Ba6AuP3 [P2_1/m, monoclinic]
functional: r2SCAN+rVV10
density-of-states mass of conduction electrons: 1.2 m_0
effective density of states for electrons at room temperature: 3.3e+19 per cm³
energy separation between the two lowest conduction bands: 0.00 eV
hole mass: 1.3 m_0
hole DOS mass m_dh: 3.5 m_0
effective valence band density of states (300 K): 1.7e+20 per cm³

Rb3Tl3CrBr8 [C2/m]
functional: r2SCAN+U+rVV10
density-of-states mass of conduction electrons: 3.8 m_0
effective density of states for electrons at room temperature: 1.8e+20 per cm³
energy distance to the next-lowest conduction band with the same spin orientation: 1.25 eV
exchange splitting between the conduction band minima of the two spin channels: 1.30 eV
hole mass: 14 m_0
hole DOS mass m_dh: 5.3 m_0

C18H15ClN2 [P-1, triclinic]
functional: r2SCAN+rVV10
density-of-states mass of conduction electrons: 10 m_0
effective density of states for electrons at room temperature: 8e+20 per cm³
energy separation between the two lowest conduction bands: 0.09 eV
hole mass: 4.8 m_0
hole DOS mass m_dh: 5.4 m_0
effective valence band density of states (300 K): 3.2e+20 per cm³

delafossite CuCoO2 [R-3m, rhombohedral]
functional: r2SCAN+U
density-of-states mass of conduction electrons: 2.9 m_0
effective density of states for electrons at room temperature: 1.2e+20 per cm³
energy separation between the two lowest conduction bands: 1.28 eV
hole mass: 3.7 m_0
hole DOS mass m_dh: 28 m_0
effective valence band density of states (300 K): 3.7e+21 per cm³

strontium hydride bromide [P4/nmm, tetragonal]
functional: DFT-r2SCAN
density-of-states mass of conduction electrons: 0.55 m_0
effective density of states for electrons at room temperature: 1e+19 per cm³
energy separation between the two lowest conduction bands: 0.62 eV
hole mass: 0.95 m_0
hole DOS mass m_dh: 1.1 m_0
effective valence band density of states (300 K): 3e+19 per cm³

Ba2GaHP4O14 [P-1, triclinic]
functional: DFT-r2SCAN
density-of-states mass of conduction electrons: 0.51 m_0
effective density of states for electrons at room temperature: 9.3e+18 per cm³
energy separation between the two lowest conduction bands: 1.35 eV
hole mass: 5.1 m_0
hole DOS mass m_dh: 7.7 m_0
effective valence band density of states (300 K): 5.3e+20 per cm³

CsNp3O9 [P6/mmm, hexagonal]
functional: DFT-r2SCAN
density-of-states mass of conduction electrons: 4.5 m_0
effective density of states for electrons at room temperature: 2.4e+20 per cm³
energy distance to the next-lowest conduction band with the same spin orientation: 0.01 eV
hole mass: 19 m_0
hole DOS mass m_dh: 9.7 m_0
effective valence band density of states (300 K): 7.5e+20 per cm³

BiSc(PO4)2 [P-3m1, trigonal]
functional: DFT-r2SCAN
density-of-states mass of conduction electrons: 5.8 m_0
effective density of states for electrons at room temperature: 3.5e+20 per cm³
energy separation between the two lowest conduction bands: 0.52 eV
hole mass: 4.1 m_0
hole DOS mass m_dh: 5.5 m_0
effective valence band density of states (300 K): 3.3e+20 per cm³

Bi7Nb3O18 [P1, triclinic]
functional: DFT-r2SCAN
density-of-states mass of conduction electrons: 4.5 m_0
effective density of states for electrons at room temperature: 2.4e+20 per cm³
energy separation between the two lowest conduction bands: 0.29 eV
hole mass: 7.6 m_0
hole DOS mass m_dh: 6.2 m_0
effective valence band density of states (300 K): 3.9e+20 per cm³

MgMnZrS4 [Imma, orthorhombic]
functional: DFT-r2SCAN
density-of-states mass of conduction electrons: 0.73 m_0
effective density of states for electrons at room temperature: 1.6e+19 per cm³
energy distance to the next-lowest conduction band with the same spin orientation: 0.00 eV
hole mass: 1.2 m_0
hole DOS mass m_dh: 1.5 m_0
effective valence band density of states (300 K): 4.5e+19 per cm³

ZnNi2WO6 [R3, rhombohedral]
functional: r2SCAN+U
density-of-states mass of conduction electrons: 8.3 m_0
effective density of states for electrons at room temperature: 6e+20 per cm³
energy distance to the next-lowest conduction band with the same spin orientation: 0.11 eV
hole mass: 3.8 m_0
hole DOS mass m_dh: 8.1 m_0
effective valence band density of states (300 K): 5.8e+20 per cm³

C6H8N4O4 [Cc]
functional: r2SCAN+rVV10
density-of-states mass of conduction electrons: 9.9 m_0
effective density of states for electrons at room temperature: 7.9e+20 per cm³
energy separation between the two lowest conduction bands: 0.06 eV
hole mass: 13 m_0
hole DOS mass m_dh: 11 m_0
effective valence band density of states (300 K): 9.5e+20 per cm³